DFT results

crystal & method & remark & log₁₀ of the rate in s⁻¹ of crossing the membrane's permeation barrier from the landing site (T = 25 °C) & log₁₀ of the rate in s⁻¹ of crossing the membrane's permeation barrier from the landing site (T = 400 °C) \\
\hline
one Br atom + pristine 1L-WSe$_2$ (1H phase, no substrate) & transition-state theory on RPBE-D3(0) on r²SCAN+rVV10 geometries & not checked against measurements; bonds of the sheet break open; new bonds form within the sheet; the atom probably desorbs more easily than it passes; rough, by a factor of ten or more; no tunnelling & -125.1 & -49.1 \\